Relaxed structures from a DFT study of an O dangling bond (backed by one Ge) near the interface of GeO2 on Ge(110)

They can include metastable forms and reference structures, such as a clean host or a free molecule. Learned potentials proposed many of the starting structures, and made any amorphous part.

A periodic cell (Ge127H3O71, charge -1), relaxed in r2SCAN:
201
Lattice="11.3532 0 0 0 12.0419 0 -0.2367 0.3268 27.2834" pbc="T T T"
Ge 2.769 2.137 0.675
Ge 2.616 6.195 0.735
Ge 8.484 6.151 0.677
Ge 1.324 0.166 0.839
Ge 7.247 4.011 0.845
Ge 2.646 10.106 0.797
Ge 8.382 10.142 0.789
Ge 7.067 0.145 0.934
Ge 8.638 1.975 0.945
Ge 1.313 4.105 0.872
Ge 7.056 8.122 1.025
Ge 1.174 8.162 0.992
Ge 4.239 2.124 2.698
Ge 4.216 6.104 2.703
Ge 5.709 4.106 2.799
Ge 9.857 6.104 2.793
Ge 4.153 10.099 2.811
Ge 9.799 10.144 2.826
Ge -0.022 0.048 2.902
Ge 5.572 0.071 2.856
Ge -0.026 4.125 2.929
Ge 9.977 2.086 2.951
Ge 5.62 8.108 2.98
Ge 11.213 8.139 3.008
Ge 2.804 2.087 4.754
Ge 2.817 6.087 4.783
Ge 8.45 6.086 4.845
Ge 6.995 0.071 4.88
Ge 8.443 2.074 4.871
Ge 1.393 4.094 4.903
Ge 7.024 4.087 4.873
Ge 1.369 8.083 4.92
Ge 2.795 10.084 4.863
Ge 8.429 10.123 4.864
Ge 1.401 12.095 4.88
Ge 7.031 8.094 4.969
Ge 4.178 2.063 6.816
Ge 4.198 6.077 6.837
Ge 9.868 2.057 6.873
Ge -0.055 4.066 6.899
Ge 5.609 4.066 6.877
Ge 9.87 6.067 6.878
Ge 11.291 8.073 6.907
Ge 4.202 10.078 6.879
Ge 9.871 10.089 6.856
Ge -0.055 12.098 6.869
Ge 5.603 12.104 6.909
Ge 5.624 8.074 6.969
Ge 2.761 2.045 8.84
Ge 2.77 6.055 8.85
Ge 8.452 2.046 8.88
Ge 7.031 4.048 8.886
Ge 1.337 4.056 8.925
Ge 8.461 6.045 8.919
Ge 1.34 8.051 8.914
Ge 2.76 10.068 8.871
Ge 8.451 10.072 8.871
Ge 1.337 12.079 8.888
Ge 7.032 12.079 8.924
Ge 7.045 8.052 8.972
Ge 4.208 2.012 10.824
Ge 4.216 10.046 10.846
Ge 9.839 2.048 10.897
Ge 5.613 4.025 10.888
Ge 4.195 6.028 10.854
Ge 11.257 8.037 10.912
Ge 9.851 10.041 10.876
Ge 11.248 12.072 10.886
Ge -0.075 4.041 10.958
Ge 9.812 6.033 10.998
Ge 5.611 8.036 10.981
Ge 5.635 12.05 10.965
Ge 2.838 1.99 12.841
Ge 2.765 6.046 12.842
Ge 2.789 10.058 12.809
Ge 1.391 12.046 12.824
Ge 8.403 2.008 12.881
Ge 1.396 3.999 12.942
Ge 1.374 8.052 12.868
Ge 8.421 10.008 12.861
Ge 6.912 3.99 12.976
Ge 8.318 6.029 13.026
Ge 7.036 12.02 13.026
Ge 6.924 8.067 13.088
Ge 9.924 1.906 14.783
Ge 9.849 9.97 14.823
Ge 4.194 10.258 14.808
Ge -0.097 11.931 14.757
Ge 4.225 1.77 14.885
Ge 11.221 3.969 14.893
Ge 9.891 6.016 14.943
Ge 4.101 6.081 14.893
Ge -0.063 8.017 14.85
Ge 5.368 3.978 14.953
Ge 5.381 8.144 15.126
Ge 5.909 11.972 15.302
O 2.815 1.575 15.999
O 6.892 1.271 16.06
H 8.985 10.03 16.086
O 6.562 4.354 16.225
O 2.897 6.086 16.219
O 3.116 10.633 16.195
O 0.74 4.147 16.441
O 0.837 8.135 16.394
O 0.646 11.807 16.384
O 9.145 6.237 16.557
Ge 8.52 1.422 16.68
Ge 2.33 12.102 16.727
O 6.098 8.141 16.775
O 6.236 10.981 16.858
Ge 2.07 7.239 17.224
O 11.184 1.938 17.817
O 8.374 2.802 17.771
Ge 6.979 3.831 17.823
Ge 6.194 9.555 17.839
O 9.097 12.201 17.813
Ge 0.217 3.617 18.019
O 3.152 8.387 17.954
Ge 9.192 5.839 18.254
O 2.655 0.282 18.424
O 1.37 6.359 18.558
O 5.64 3.088 18.686
O 10.374 4.66 18.736
O 7.587 5.243 18.665
O 7.728 9.385 18.691
Ge 10.373 0.766 18.844
O 1.576 3.617 19.112
O 5.089 9.657 19.227
O 3.931 5.23 19.335
O 9.449 7.234 19.285
O 0.074 11.547 19.433
Ge 2.189 5.179 19.559
Ge 3.509 8.993 19.551
Ge 1.779 11.72 19.803
Ge 8.179 8.251 19.927
Ge 4.875 3.921 20.015
O 9.873 1.726 20.202
O 2.377 10.144 20.22
O 6.809 7.281 20.44
O 3.44 7.777 20.827
O 3.713 3.051 20.967
O 1.954 0.793 21.136
O 6.166 4.433 21.064
O 1.759 5.539 21.203
O 7.523 0.742 21.353
O 8.726 9.079 21.385
Ge 6.681 5.997 21.6
O 4.674 0.486 21.676
Ge 8.996 1.623 21.678
Ge 3.338 1.59 21.83
Ge 2.231 7.07 21.885
O 8.665 3.258 22.098
O 0.782 8.04 22.076
O 6.264 10.415 22.257
Ge 6.235 12.166 22.352
O 8.116 5.821 22.608
O 5.357 6.545 22.615
Ge 7.727 9.572 22.743
O 10.03 1.011 22.94
O 0.046 10.577 22.979
Ge 8.622 4.351 23.433
O 2.864 1.926 23.48
O 2.788 6.577 23.479
Ge 0.327 8.946 23.49
O 8.571 10.77 23.668
Ge 10.131 11.522 23.733
O 7.261 8.301 23.831
O 6.401 0.807 23.961
Ge 5.766 7.426 24.047
O 10.197 4.594 24.157
O 4.562 3.941 24.331
O 10.207 8.363 24.295
O 7.444 3.852 24.631
O 4.473 8.501 24.564
Ge 3.06 3.129 24.735
O 1.596 8.78 24.713
O 1.761 4.313 24.774
Ge 2.077 7.087 24.977
H 3.991 12.306 24.984
O 0.184 2.208 25.154
Ge 0.075 3.97 25.232
Ge 5.937 4.525 25.229
O 6.098 6.261 25.297
Ge 5.455 12.241 25.325
O 0.475 6.405 25.427
O 10.523 11.674 25.418
O 6.009 10.584 25.631
Ge 10.466 7.486 25.799
Ge 4.769 9.417 26.034
Ge 10.86 1.094 26.342
O 3.22 2.336 26.295
O 9.081 6.595 26.356
O 3.098 6.764 26.356
O 3.379 10.324 26.572
O 5.893 1.035 26.792
O 9.317 1.851 26.758
H 9.023 10.44 26.829
O 5.732 4.086 26.898
O 11.105 4.294 26.938
O 10.94 8.578 27.084
O 5.385 8.333 27.23

A periodic cell (Ge127H3O71, charge -1), relaxed in r2SCAN:
201
Lattice="11.3532 0 0 0 12.0419 0 -0.2367 0.3268 27.2834" pbc="T T T"
Ge 2.768 2.105 0.686
Ge 8.452 6.119 0.719
Ge 2.609 6.167 0.751
Ge 2.643 10.074 0.786
Ge 8.382 10.116 0.781
Ge 1.326 0.133 0.85
Ge 7.067 0.121 0.907
Ge 8.639 1.951 0.932
Ge 7.232 3.979 0.871
Ge 1.315 4.073 0.886
Ge 1.171 8.134 1.017
Ge 7.04 8.106 1.018
Ge 4.237 2.112 2.702
Ge 4.218 6.098 2.708
Ge 5.572 0.062 2.825
Ge 5.699 4.093 2.814
Ge 9.853 6.098 2.803
Ge 4.149 10.093 2.793
Ge 9.798 10.135 2.82
Ge -0.026 0.04 2.905
Ge 9.978 2.081 2.938
Ge 11.324 4.12 2.93
Ge 5.615 8.108 2.974
Ge 11.21 8.132 3.024
Ge 6.998 0.079 4.838
Ge 2.799 2.091 4.75
Ge 2.821 6.095 4.786
Ge 8.446 6.093 4.844
Ge 2.796 10.091 4.845
Ge 8.444 2.081 4.854
Ge 1.397 4.104 4.894
Ge 7.026 4.094 4.872
Ge 1.374 8.091 4.924
Ge 8.43 10.131 4.854
Ge 1.4 12.098 4.879
Ge 7.032 8.104 4.96
Ge 5.604 0.083 6.85
Ge 4.181 2.085 6.804
Ge 4.207 6.102 6.837
Ge 9.875 10.109 6.845
Ge 9.876 2.082 6.85
Ge -0.053 4.093 6.879
Ge 5.614 4.087 6.87
Ge 9.873 6.092 6.865
Ge -0.06 8.095 6.904
Ge 4.204 10.1 6.854
Ge -0.054 12.12 6.865
Ge 5.626 8.102 6.959
Ge 2.756 2.081 8.821
Ge 2.779 6.105 8.848
Ge 2.776 10.102 8.849
Ge 7.041 12.117 8.839
Ge 8.471 2.078 8.857
Ge 1.353 4.104 8.89
Ge 7.048 4.084 8.867
Ge 8.465 6.094 8.899
Ge 1.347 8.098 8.901
Ge 8.456 10.106 8.858
Ge 1.346 12.104 8.877
Ge 7.045 8.091 8.965
Ge 4.202 2.069 10.806
Ge 9.906 2.095 10.85
Ge 5.605 4.083 10.845
Ge 5.589 12.076 10.807
Ge -0.074 4.121 10.897
Ge 4.2 6.091 10.864
Ge -0.054 8.106 10.921
Ge 4.148 10.082 10.871
Ge 9.873 10.094 10.856
Ge -0.043 12.097 10.912
Ge 9.834 6.115 10.96
Ge 5.604 8.113 10.971
Ge 7.116 12.114 12.723
Ge 2.733 2.043 12.767
Ge 8.446 2.11 12.805
Ge 2.734 6.117 12.842
Ge 1.503 11.954 12.828
Ge 1.347 4.068 12.895
Ge 6.936 4.086 12.899
Ge 1.472 8.216 12.851
Ge 8.46 10.065 12.86
Ge 8.351 6.109 12.986
Ge 6.944 8.135 13.085
Ge 3.114 10.081 13.091
Ge -0.029 11.984 14.734
Ge 5.885 0.354 14.774
Ge 9.895 1.916 14.763
Ge 4.136 2.043 14.752
Ge 11.179 4 14.846
Ge -0.021 8.069 14.795
Ge 9.889 10.033 14.831
Ge 5.414 4.144 14.876
Ge 9.911 6.083 14.91
Ge 4.087 6.226 14.894
Ge 5.536 8.16 15.248
Ge 4.851 10.451 15.71
O 3.146 10.806 16.045
O 3.008 1.713 16.109
O 6.692 4.169 16.118
H 8.997 10.065 16.077
O 6.891 0.869 16.159
O 0.794 4.114 16.347
O 2.975 6.18 16.295
O 0.816 8.15 16.382
O 0.741 11.937 16.352
O 9.169 6.336 16.527
Ge 8.496 1.335 16.66
Ge 2.415 12.231 16.735
O 6.168 7.851 16.938
Ge 2.054 7.308 17.25
O 5.627 10.591 17.334
O 11.188 1.936 17.787
O 8.25 2.626 17.837
Ge 6.971 3.792 17.793
O 9.173 12.141 17.769
Ge 0.267 3.604 17.928
O 3.028 8.541 18.017
Ge 9.214 5.836 18.196
Ge 6.11 9.146 18.16
O 2.707 0.303 18.45
O 5.546 3.171 18.605
O 10.368 4.605 18.6
O 7.614 5.213 18.582
O 1.365 6.385 18.564
Ge 10.406 0.753 18.821
O 7.721 9.264 18.841
O 1.632 3.619 19.007
O 9.539 7.159 19.308
O 3.904 5.286 19.439
O 0.122 11.537 19.401
Ge 2.157 5.179 19.562
O 5.121 9.074 19.616
Ge 3.401 8.884 19.697
Ge 1.814 11.728 19.812
Ge 4.851 3.931 20.013
Ge 8.291 8.138 20.041
O 9.894 1.687 20.196
O 2.45 10.196 20.336
O 6.945 7.12 20.485
O 3.15 7.631 20.88
O 3.703 3.041 20.963
O 6.189 4.35 21.046
O 1.947 0.811 21.14
O 1.567 5.393 21.19
O 7.539 0.68 21.326
O 8.788 8.992 21.494
O 4.681 0.473 21.648
Ge 9.004 1.568 21.665
Ge 6.693 5.889 21.663
Ge 3.346 1.579 21.831
Ge 1.987 6.903 21.943
O 8.641 3.186 22.134
O 0.544 7.866 22.151
O 6.274 10.375 22.235
Ge 6.238 12.127 22.323
O 5.332 6.486 22.6
O 8.083 5.724 22.724
Ge 7.713 9.53 22.784
O 10.032 0.955 22.933
O -0.008 10.5 22.983
O 2.873 1.898 23.484
Ge 8.613 4.242 23.502
O 2.675 6.469 23.494
Ge 0.225 8.877 23.532
O 8.537 10.744 23.708
Ge 10.108 11.477 23.747
O 7.214 8.257 23.849
O 6.392 0.769 23.931
Ge 5.729 7.36 24.044
O 10.197 4.506 24.185
O 4.562 3.895 24.348
O 10.123 8.346 24.389
O 4.427 8.424 24.558
O 7.439 3.753 24.71
O 1.551 8.725 24.695
Ge 3.06 3.084 24.755
O 1.756 4.262 24.82
Ge 2.029 7.039 25.001
H 3.982 12.281 24.966
O 0.202 2.139 25.166
Ge 0.074 3.895 25.264
Ge 5.93 4.464 25.264
O 6.089 6.2 25.29
Ge 5.449 12.2 25.295
O 10.52 11.623 25.427
O 0.432 6.363 25.463
O 5.978 10.533 25.584
Ge 10.426 7.437 25.861
Ge 4.743 9.369 26.009
O 3.227 2.287 26.311
Ge 10.86 1.04 26.356
O 9.054 6.525 26.402
O 3.073 6.741 26.365
O 3.355 10.28 26.548
O 5.911 0.998 26.749
O 9.321 1.822 26.746
H 9.02 10.407 26.819
O 5.699 4.063 26.938
O 11.1 4.23 26.964
O 10.915 8.531 27.133
O 5.381 8.301 27.21

A periodic cell (Ge127H3O71, charge +3), relaxed in r2SCAN:
201
Lattice="11.3532 0 0 0 12.0419 0 -0.2367 0.3268 27.2834" pbc="T T T"
Ge 2.775 2.099 0.643
Ge 8.46 6.125 0.691
Ge 2.604 6.175 0.735
Ge 1.321 0.141 0.82
Ge 7.223 3.992 0.832
Ge 2.637 10.074 0.771
Ge 8.384 10.123 0.757
Ge 7.053 0.133 0.87
Ge 8.637 1.955 0.921
Ge 1.313 4.077 0.853
Ge 1.153 8.143 1.012
Ge 7.037 8.123 1.006
Ge 4.238 2.13 2.668
Ge 4.211 6.118 2.693
Ge 5.571 0.058 2.806
Ge 5.706 4.099 2.791
Ge 9.851 6.117 2.795
Ge 4.141 10.105 2.796
Ge 9.791 10.153 2.8
Ge -0.016 0.038 2.876
Ge 9.976 2.095 2.931
Ge -0.018 4.118 2.911
Ge 5.624 8.108 2.978
Ge 11.213 8.138 3.03
Ge 2.813 2.091 4.717
Ge 6.993 0.094 4.813
Ge 8.453 2.079 4.846
Ge 2.828 6.098 4.774
Ge 8.458 6.092 4.838
Ge 8.438 10.128 4.846
Ge 1.397 0.08 4.859
Ge 1.394 4.124 4.882
Ge 7.022 4.109 4.856
Ge 1.368 8.108 4.931
Ge 2.8 10.09 4.866
Ge 7.026 8.123 4.964
Ge 5.617 0.087 6.844
Ge 4.183 2.106 6.778
Ge 4.201 6.117 6.83
Ge 9.869 10.127 6.841
Ge 9.874 2.097 6.851
Ge -0.046 4.09 6.87
Ge 5.62 4.091 6.857
Ge 9.865 6.11 6.872
Ge -0.058 8.099 6.913
Ge 4.216 10.12 6.881
Ge -0.044 12.116 6.852
Ge 5.634 8.092 6.977
Ge 2.772 2.088 8.8
Ge 2.791 6.095 8.847
Ge 7.044 12.134 8.834
Ge 8.471 2.087 8.856
Ge 1.352 4.118 8.88
Ge 7.031 4.099 8.868
Ge 8.47 6.085 8.908
Ge 1.347 8.098 8.915
Ge 2.762 10.102 8.904
Ge 8.46 10.101 8.863
Ge 1.348 12.136 8.87
Ge 7.038 8.104 8.99
Ge 4.19 2.103 10.796
Ge 5.641 12.15 10.84
Ge 9.874 2.148 10.865
Ge -0.038 4.112 10.904
Ge 5.625 4.084 10.869
Ge 4.187 6.085 10.873
Ge -0.086 8.088 10.905
Ge 4.292 10.105 10.888
Ge 9.854 10.104 10.874
Ge 11.252 12.124 10.855
Ge 9.817 6.087 10.984
Ge 5.648 8.047 11.044
Ge 2.559 10.117 12.584
Ge 2.799 2.08 12.8
Ge 7.151 12.146 12.751
Ge 8.476 2.131 12.862
Ge 1.343 4.069 12.927
Ge 6.919 4.078 12.944
Ge 2.794 6.06 12.886
Ge 1.357 8.049 12.928
Ge 8.451 10.057 12.882
Ge 1.326 12.167 12.866
Ge 8.383 6.063 13.026
Ge 6.995 8.098 13.133
Ge 5.933 0.345 14.809
Ge 4.146 2.017 14.829
Ge 11.218 12.002 14.821
Ge 9.851 1.974 14.878
Ge 11.221 3.991 14.912
Ge -0.083 8.074 14.911
Ge 9.831 10.034 14.872
Ge 5.438 4.109 14.961
Ge 9.913 6.053 14.971
Ge 4.089 6.192 14.975
Ge 5.554 8.114 15.243
Ge 4.902 10.422 15.708
O 3.16 10.801 15.683
O 2.958 1.624 16.095
O 6.76 4.031 16.137
H 8.94 10.046 16.116
O 6.959 0.711 16.2
O 2.917 6.22 16.297
O 0.744 11.815 16.35
O 0.86 4.082 16.376
O 0.819 8.201 16.429
O 9.129 6.34 16.537
Ge 2.431 12.088 16.667
Ge 8.491 1.313 16.782
O 6.178 7.854 16.913
Ge 2.031 7.327 17.321
O 5.515 10.542 17.362
O -0.134 1.901 17.77
O 9.244 12.101 17.788
Ge 6.957 3.763 17.863
O 8.167 2.53 17.997
Ge 0.289 3.572 17.957
O 3.004 8.573 18.052
Ge 9.204 5.829 18.216
Ge 6.104 9.116 18.186
O 2.834 12.037 18.346
O 10.319 4.542 18.522
O 5.471 3.212 18.59
O 7.596 5.217 18.571
O 1.319 6.36 18.576
O 7.732 9.247 18.797
Ge 10.482 0.713 18.85
O 1.621 3.612 19.059
O 9.559 7.158 19.298
O 0.215 11.487 19.347
O 3.87 5.316 19.429
Ge 2.132 5.183 19.611
O 5.136 9.012 19.636
Ge 3.413 8.864 19.748
Ge 1.898 11.672 19.789
Ge 4.828 3.977 20.028
Ge 8.315 8.15 20.035
O 9.989 1.641 20.224
O 2.516 10.184 20.438
O 6.97 7.127 20.458
O 3.133 7.575 20.871
O 2.005 0.871 21.001
O 3.691 3.123 21.015
O 6.212 4.375 21.001
O 1.52 5.395 21.225
O 7.567 0.717 21.309
O 8.795 9.025 21.474
O 4.714 0.533 21.601
Ge 6.706 5.908 21.647
Ge 9.035 1.591 21.664
Ge 3.362 1.611 21.805
Ge 1.967 6.902 21.97
O 8.706 3.233 22.078
O 0.55 7.9 22.164
O 6.277 10.406 22.199
Ge 6.257 12.159 22.293
O 5.334 6.496 22.575
O 8.09 5.749 22.714
Ge 7.704 9.55 22.762
O 10.006 0.995 22.983
O -0.006 10.539 22.987
O 2.851 1.883 23.459
Ge 8.633 4.262 23.466
O 2.678 6.484 23.514
Ge 0.234 8.918 23.537
O 8.527 10.748 23.706
Ge 10.089 11.492 23.745
O 7.204 8.276 23.827
O 6.4 0.774 23.917
Ge 5.73 7.365 24.022
O 10.202 4.541 24.189
O 4.569 3.877 24.318
O 10.133 8.376 24.396
O 4.427 8.425 24.562
Ge 3.06 3.08 24.716
O 7.454 3.756 24.668
O 1.549 8.762 24.717
O 1.765 4.266 24.828
H 3.983 12.262 24.945
Ge 2.038 7.081 25.008
O 0.208 2.14 25.154
Ge 0.078 3.897 25.238
Ge 5.942 4.462 25.214
O 6.079 6.2 25.273
Ge 5.452 12.196 25.263
O 10.489 11.619 25.438
O 0.456 6.391 25.509
O 5.992 10.539 25.61
Ge 10.434 7.456 25.85
Ge 4.751 9.372 26.002
Ge 10.851 1.043 26.327
O 3.231 2.288 26.286
O 9.057 6.543 26.395
O 3.081 6.795 26.384
O 3.372 10.291 26.567
O 5.901 1.003 26.73
O 9.328 1.838 26.755
H 9.042 10.448 26.809
O 5.718 4.052 26.899
O 11.103 4.22 26.95
O 5.367 8.314 27.234
O 10.88 8.531 27.167

A periodic cell (Ge127H3O71, charge +4, net moment 1 μB), relaxed in r2SCAN:
201
Lattice="11.3532 0 0 0 12.0419 0 -0.2367 0.3268 27.2834" pbc="T T T"
Ge 2.779 2.121 0.659
Ge 2.614 6.189 0.734
Ge 8.495 6.151 0.668
Ge 2.649 10.091 0.742
Ge 1.327 0.162 0.809
Ge 7.21 4.026 0.84
Ge 1.303 4.098 0.85
Ge 8.424 10.148 0.752
Ge 7.055 0.149 0.87
Ge 8.669 1.982 0.93
Ge 1.153 8.162 0.985
Ge 7.035 8.151 1.001
Ge 4.23 2.151 2.692
Ge 4.207 6.144 2.701
Ge 5.578 0.083 2.808
Ge 5.705 4.117 2.804
Ge 9.854 6.138 2.79
Ge 4.139 10.122 2.771
Ge 9.8 10.164 2.81
Ge -0.006 0.057 2.867
Ge -0.006 4.141 2.917
Ge 9.985 2.116 2.958
Ge 5.637 8.128 2.979
Ge 11.233 8.153 3.019
Ge 2.806 2.117 4.74
Ge 6.995 0.113 4.82
Ge 2.83 6.122 4.785
Ge 8.461 6.116 4.835
Ge 2.798 10.115 4.834
Ge 8.44 10.15 4.849
Ge 1.395 0.105 4.874
Ge 8.445 2.104 4.858
Ge 1.397 4.148 4.904
Ge 7.023 4.137 4.867
Ge 1.371 8.131 4.935
Ge 7.032 8.141 4.97
Ge 5.607 0.101 6.838
Ge 4.186 2.125 6.803
Ge 4.2 6.138 6.846
Ge 9.869 10.143 6.849
Ge -0.055 0.095 6.862
Ge 9.877 2.121 6.862
Ge -0.052 4.117 6.885
Ge 5.616 4.114 6.868
Ge 9.866 6.133 6.87
Ge -0.058 8.118 6.918
Ge 4.2 10.139 6.858
Ge 5.628 8.118 6.969
Ge 7.05 0.106 8.822
Ge 2.759 2.1 8.818
Ge 8.467 2.104 8.867
Ge 1.351 4.132 8.898
Ge 7.041 4.122 8.869
Ge 2.784 6.113 8.863
Ge 8.475 6.109 8.909
Ge 1.344 8.119 8.918
Ge 2.766 10.113 8.859
Ge 8.465 10.115 8.872
Ge 1.349 12.143 8.877
Ge 7.037 8.125 8.981
Ge 4.198 2.103 10.807
Ge 4.211 10.118 10.838
Ge 5.617 12.117 10.802
Ge 9.892 2.13 10.868
Ge -0.039 4.116 10.932
Ge 5.62 4.093 10.859
Ge 4.191 6.107 10.883
Ge 9.875 10.104 10.876
Ge -0.077 12.117 10.894
Ge 9.842 6.119 10.972
Ge -0.036 8.096 10.954
Ge 5.626 8.094 11.013
Ge 7.119 12.119 12.715
Ge 2.801 2.035 12.823
Ge 8.47 2.093 12.869
Ge 6.939 4.083 12.914
Ge 2.827 6.071 12.922
Ge 1.44 8.116 12.923
Ge 2.869 10.129 12.869
Ge 8.484 10.057 12.892
Ge 1.37 12.095 12.865
Ge 1.365 4.069 12.953
Ge 8.394 6.084 13.001
Ge 6.972 8.129 13.102
Ge 4.181 1.978 14.849
Ge 5.882 12.217 14.776
Ge 9.814 1.926 14.905
Ge 11.205 3.96 14.929
Ge 5.484 4.089 14.935
Ge -0.011 8.049 14.893
Ge 9.865 10.002 14.889
Ge 4.312 10.329 14.865
Ge -0.078 11.975 14.854
Ge 9.894 6.064 14.964
Ge 4.142 6.21 15.021
Ge 5.551 8.242 15.22
O 7.141 12.132 16.038
O 3.005 1.558 16.105
O 6.784 3.834 16.109
H 8.976 9.928 16.127
O 3.191 10.633 16.182
O 2.918 6.162 16.289
O 0.847 4.029 16.39
O 0.843 8.161 16.44
O 0.777 11.818 16.392
O 9.01 6.322 16.482
Ge 8.423 1.09 16.768
Ge 2.453 12.089 16.809
O 6.239 8.294 16.851
Ge 2.031 7.255 17.335
O 5.721 11.085 17.56
O 11.149 1.857 17.743
O 9.267 11.969 17.793
Ge 6.889 3.61 17.853
O 7.92 2.224 17.999
Ge 0.215 3.527 17.955
O 3.07 8.427 18.076
Ge 9.086 5.779 18.154
Ge 6.198 9.496 18.17
O 10.16 4.443 18.377
O 7.509 5.093 18.519
O 1.251 6.285 18.549
O 2.753 12.235 18.501
O 5.371 3.158 18.573
Ge 10.449 0.676 18.855
O 7.792 9.35 18.856
O 1.461 3.572 19.151
O 9.444 7.085 19.255
O 3.788 5.254 19.399
O 0.166 11.476 19.426
O 5.118 9.331 19.537
Ge 2.057 5.138 19.621
Ge 3.45 8.884 19.726
Ge 1.84 11.669 19.89
Ge 4.761 3.936 20.018
Ge 8.252 8.128 20.019
O 9.922 1.667 20.173
O 6.863 7.136 20.399
O 2.433 10.122 20.397
O 3.305 7.611 20.901
O 3.639 3.064 21.008
O 6.144 4.37 20.98
O 1.958 0.785 21.175
O 1.552 5.453 21.248
O 7.555 0.707 21.302
O 8.785 8.919 21.488
Ge 9.02 1.59 21.645
Ge 6.663 5.905 21.603
O 4.7 0.495 21.652
Ge 3.35 1.575 21.86
Ge 2.086 6.95 21.957
O 8.697 3.232 22.063
O 0.678 7.967 22.131
O 6.306 10.379 22.213
Ge 6.265 12.133 22.299
O 8.081 5.757 22.633
O 5.346 6.487 22.607
Ge 7.736 9.522 22.771
O 10.027 0.991 22.936
O 0.051 10.557 22.993
Ge 8.639 4.292 23.425
O 2.87 1.883 23.516
O 2.731 6.487 23.519
Ge 0.295 8.931 23.521
O 8.574 10.731 23.684
Ge 10.123 11.501 23.719
O 6.44 0.761 23.918
O 7.233 8.279 23.876
Ge 5.759 7.367 24.04
O 10.203 4.584 24.163
O 4.583 3.892 24.326
O 10.179 8.361 24.345
O 7.475 3.791 24.645
O 4.451 8.434 24.561
Ge 3.075 3.104 24.74
O 1.568 8.746 24.745
O 1.781 4.29 24.846
H 4.006 12.283 24.948
Ge 2.061 7.062 25.005
O 0.189 2.186 25.129
Ge 0.079 3.947 25.222
Ge 5.963 4.474 25.208
O 6.086 6.211 25.307
Ge 5.476 12.209 25.26
O 10.502 11.649 25.418
O 0.471 6.376 25.504
O 6.011 10.555 25.632
Ge 10.454 7.458 25.813
Ge 4.761 9.39 25.991
Ge 10.867 1.073 26.299
O 3.248 2.317 26.314
O 9.065 6.559 26.364
O 3.099 6.777 26.388
O 3.373 10.311 26.536
O 5.915 1.021 26.732
O 9.334 1.833 26.772
H 9.075 10.474 26.799
O 5.745 4.034 26.891
O 11.096 4.229 26.947
O 10.875 8.524 27.149
O 5.356 8.347 27.25
